r2SCAN+rVV10 run on Tl₃TaO₄ (space group P6₃/m, no. 176) finished: formation energy = -1.79 eV per atom
r2SCAN run on LaAgO₂ (space group R3̄m, no. 166) finished: density-of-states mass of the electrons = 0.40 mₑ, electron mass in the lightest direction = 0.38 mₑ, electron mass in the heaviest direction = 0.45 mₑ, electrons' distance to the next band at their edge = 2.81 eV, density-of-states mass of the holes = 6.49 mₑ, hole mass in the lightest direction = 1.13 mₑ
an optimally tuned hybrid (PBE-based, with a spin-orbit correction) run on hafnium trisulfide (space group P2₁/m, no. 11) finished: calculated excess of the least direct gap over the band gap, by the optimally tuned hybrid = 0.04 eV
derived from perturbation theory for the dielectric response (r2SCAN) run on Bi₂HgO₄ (space group C2/m, no. 12) finished: birefringence within the layers = 0.113
r2SCAN run on NaGeP (space group R3m, no. 160) finished: formation energy = -0.34 eV per atom
r2SCAN+rVV10 run on zircon-type scandium phosphate finished: magnetic moment = 0.00 μB per atom
PBEsol, at 300 K with vibrations run on Ti₂MoSn (space group Cmcm, no. 63) finished: volume at 300 K with vibrations by PBEsol = 16.86 Å³ per atom
r2SCAN run on SrCuGa (space group P-6m2) finished: formation energy = -0.30 eV per atom
Boltzmann equation in PET-OMAD (on a structure that the potential relaxed and DFT didn't) run on Zn₂GaTaN₄ (space group I4̄2m, no. 121), temperature: 300, grain: 20 finished: free path beyond which half of the heat is carried at 300 K by the Boltzmann equation in a learned potential = 188.4 nm, mean lattice thermal conductivity in grains of 20 nm at 300 K by the Boltzmann equation in a learned potential = 7.5 W/(m K)
PBEsol, quasi-harmonic to first order run on Cu₃Ge₄As₇ (space group C2, no. 5) finished: mean linear thermal expansion at 300 K by PBEsol = 6.0 10⁻⁶/K, mean linear thermal expansion from 300 to 1000 K by PBEsol = 6.7 10⁻⁶/K, mean Grüneisen parameter at 300 K by PBEsol = 0.73, thermal pressure coefficient at 300 K by PBEsol = 1.33 MPa/K
r2SCAN run on Ba₂PbB₆O₁₂ (space group R3̄c, no. 167) finished: magnetic moment = 0.00 μB per atom
r2SCAN run on Y₄ScSi₃ (space group P3̄1m, no. 162) finished: formation energy = -0.79 eV per atom
r2SCAN+rVV10 run on PdSeS (space group P21/c) finished: volume = 20.6 Å³ per atom
PBEsol run on Ba₇PbCl₁₆ (space group Fm3̄m, no. 225) finished: formation energy = -2.47 eV per atom
r2SCAN+rVV10 run on Li₂Pb₂Te₃ (space group R3̄m, no. 166) finished: magnetic moment = 0.00 μB per atom
rev-vdW-DF2 run on lead palladium oxide (space group Imma, no. 74) finished: density = 9.38 g/cm³, energy above competing phases = -19 meV/atom